Calculated properties

Ru thermal ALD on Ru(10-11) with Ru(cymene)(chd) as precursor and H2O as co-reactant, doses: 10 Pa for 2 s then 100 Pa for 10 s, with 5 s purges, chd: 1,3-cyclohexadiene, cymene: p-cymene
functional: a mean-field microkinetic model on r2SCAN+rVV10//rev-vdW-DF2 (worse than guessing on published processes)
remark: this model missed its lab check; the model has no sink for the precursor's carbon, so any that stays limits growth
onset temperature of the ALD window in a scan from 50 to 400 °C: 300 °C

Ir thermal ALD on Ir(211) with Ir(C2H4)2(acac) as precursor and H2O as co-reactant, doses: 10 Pa for 2 s then 100 Pa for 10 s, with 5 s purges, acac: acetylacetonate
functional: a mean-field microkinetic model on optB88-vdW//rev-vdW-DF2 (worse than guessing on published processes)
remark: this model missed its lab check; every site acts as a step edge in the model; the model has no sink for the precursor's carbon, so any that stays limits growth
onset temperature of the ALD window in a scan from 50 to 400 °C: 225 °C

thermal ALD of Ni on Ni(111) cycling Ni(dmap)2 (step 1), O2 (step 2) and CH3OH (step 3), doses: 10 Pa for 2 s then 100 Pa for 10 s then 100 Pa for 10 s, with 5 s purges, dmap: 1-dimethylamino-2-propoxide
functional: a mean-field microkinetic model on rev-vdW-DF2 (worse than guessing on published processes)
remark: this model missed its lab check; may miss an oxide, with no Hubbard U; the model has no sink for the precursor's carbon, so any that stays limits growth; saturation is unsure, as dense layers rebuild the surface; rests on which adsorbates are assumed to crowd each other; the precursor may go on decomposing, so the real window may end far lower; the film may be impure; the window has gaps
onset temperature of the ALD window in a scan from 50 to 400 °C: 175 °C

three-step thermal ALD of W on the W(110) surface with sequential W(CO)6, O2 and NH3 exposures, doses: 10 Pa for 2 s then 100 Pa for 10 s then 100 Pa for 10 s, with 5 s purges
functional: a mean-field microkinetic model on rev-vdW-DF2 (worse than guessing on published processes)
remark: this model missed its lab check; the model has no sink for the precursor's carbon, so any that stays limits growth; saturation is unsure, as dense layers rebuild the surface; rests on which adsorbates are assumed to crowd each other; the precursor may go on decomposing, so the real window may end far lower; the film may be impure
onset temperature of the ALD window in a scan from 50 to 400 °C: 375 °C